First-principles data

Crystal	Symmetry	Method	Result
Ra3BiI3	Pm-3m	r2SCAN+rVV10	calculated density 5.60 g/cm3; formation energy with respect to competing phases 44 meV atom⁻¹; cohesive energy E_c 3.39 eV atom⁻¹
HgZnAs2P2	P21/c	DFT-r2SCAN	calculated density 5.69 g/cm3; formation energy with respect to competing phases 27 meV atom⁻¹; cohesive energy E_c 2.55 eV atom⁻¹
TlCu16Ga7B8S32	P-4	r2SCANh	calculated density 4.45 g/cm3
Sr3Cu3Mn2O4S3	P2, monoclinic	r2SCAN+U	calculated density 5.09 g/cm3; formation energy with respect to competing phases 72 meV atom⁻¹; total DOS at the Fermi energy 0.10 per eV per atom
KNaBiCu4O8	Pc	DFT-r2SCAN	calculated density 5.36 g/cm3; cohesive energy E_c 3.84 eV atom⁻¹; total DOS at the Fermi energy 0.121 per eV per atom
LaDyAl2O6	Pmn2_1, orthorhombic	DFT-r2SCAN	calculated density 7.09 g/cm3; formation energy with respect to competing phases 26 meV atom⁻¹
Fe2Pd	P6_3/mmc, hexagonal	DFT-r2SCAN	calculated density 9.27 g/cm3; formation energy with respect to competing phases 93 meV atom⁻¹; cohesive energy E_c 4.46 eV atom⁻¹; total DOS at the Fermi energy 0.56 per eV per atom
Zr3WRe5	R-3, rhombohedral	DFT-r2SCAN	calculated density 14.57 g/cm3; formation energy with respect to competing phases 5 meV atom⁻¹; cohesive energy E_c 7.34 eV atom⁻¹; total DOS at the Fermi energy 0.83 per eV per atom
KLaSiO4	Pnma	DFT-r2SCAN	calculated density 4.61 g/cm3; cohesive energy E_c 6.17 eV atom⁻¹
In2GaAlTe4	P3m1, trigonal	r2SCAN+rVV10	calculated density 5.22 g/cm3; cohesive energy E_c 3.18 eV atom⁻¹
ZrMoGa4	C2/m, monoclinic	DFT-r2SCAN	calculated density 7.89 g/cm3; cohesive energy E_c 4.09 eV atom⁻¹; total DOS at the Fermi energy 0.344 per eV per atom
half-Heusler HfPtGe	-	DFT-r2SCAN	calculated density 12.82 g/cm3; formation energy with respect to competing phases -242 meV atom⁻¹; cohesive energy E_c 6.38 eV atom⁻¹
A15 Zr3Au	Pm-3n, cubic	DFT-r2SCAN	calculated density 9.35 g/cm3; formation energy with respect to competing phases -37 meV atom⁻¹; cohesive energy E_c 5.50 eV atom⁻¹; total DOS at the Fermi energy 0.92 per eV per atom
cesium aluminate	Fd-3m, cubic	r2SCAN+rVV10	calculated density 4.80 g/cm3; formation energy with respect to competing phases -167 meV atom⁻¹; cohesive energy E_c 5.39 eV atom⁻¹
BaCa7Mn15BeP16	P3m1	DFT-r2SCAN	calculated density 3.68 g/cm3; formation energy with respect to competing phases 30 meV atom⁻¹; cohesive energy E_c 4.03 eV atom⁻¹
NbGa2	Cmmm, orthorhombic	DFT-r2SCAN	calculated density 7.99 g/cm3; formation energy with respect to competing phases 45 meV atom⁻¹; cohesive energy E_c 4.37 eV atom⁻¹; total DOS at the Fermi energy 0.34 per eV per atom
NaTlAs4O12	C2/m	r2SCAN+rVV10	calculated density 6.03 g/cm3; formation energy with respect to competing phases -53 meV atom⁻¹; cohesive energy E_c 4.16 eV atom⁻¹
KRh14Te2	P4/mmm, tetragonal	r2SCAN+rVV10	calculated density 10.17 g/cm3; formation energy with respect to competing phases 57 meV atom⁻¹; cohesive energy E_c 5.26 eV atom⁻¹; total DOS at the Fermi energy 1.02 per eV per atom
NaLiTa4Te3	Cmcm, orthorhombic	DFT-r2SCAN	calculated density 8.99 g/cm3; formation energy with respect to competing phases 57 meV atom⁻¹; cohesive energy E_c 5.11 eV atom⁻¹; total DOS at the Fermi energy 0.48 per eV per atom
NaCa4AlSn3Te4O24	P312	r2SCAN+rVV10	calculated density 5.08 g/cm3; formation energy with respect to competing phases 21 meV atom⁻¹; cohesive energy E_c 4.87 eV atom⁻¹
HgCdP4	Pc, monoclinic	r2SCAN+rVV10	calculated density 5.28 g/cm3; formation energy with respect to competing phases 26 meV atom⁻¹; cohesive energy E_c 2.80 eV atom⁻¹
Nb16InPbSi6C8	P-6, hexagonal	DFT-r2SCAN	calculated density 7.42 g/cm3; formation energy with respect to competing phases 109 meV atom⁻¹; cohesive energy E_c 6.70 eV atom⁻¹; total DOS at the Fermi energy 0.38 per eV per atom
LaAc2BiO4Te2	Cm, monoclinic	r2SCAN+rVV10	calculated density 8.11 g/cm3; cohesive energy E_c 5.79 eV atom⁻¹
Pb3Se2S	Cmcm, orthorhombic	r2SCAN+rVV10	calculated density 8.15 g/cm3; formation energy with respect to competing phases 33 meV atom⁻¹; cohesive energy E_c 3.60 eV atom⁻¹